First-principles data

Calculations on Ge replacing Hf near the interface of an amorphous HfO2 layer on amorphous SiO2 (0.1 Å into the amorphous HfO2 from interface 2, at a site bonded to 7 O) with HSE06 hybrid DFT (remark: one site in one model; a metastable level; includes a wider rearrangement of the stack; not converged with the cell's size; this method missed its lab check) yield an E(-1/-2) − EV, with EV of amorphous HfO2 of 2.59 eV, a thermodynamic transition level (-1/-2), energy below the conduction band minimum of amorphous HfO2 of 2.97 eV, an E(-1/-2) − EV, with EV of amorphous SiO2 of 3.05 eV and a thermodynamic transition level (-1/-2), energy below the conduction band minimum of amorphous SiO2 of 4.42 eV.
With TASK, we obtain for an O vacancy near the interface of amorphous HfO2 on amorphous Al2O3 (0.9 Å into the amorphous HfO2 from interface 1, at a site bonded to 1 Al + 2 Hf) (remark: one site in one model; the defect moves or rebonds away from this site; not converged with the cell's size; a lower structure may be missing; the same calculation in HSE06 missed its lab check) an E(+2/0) − EV, with EV of amorphous HfO2 of 3.74 eV.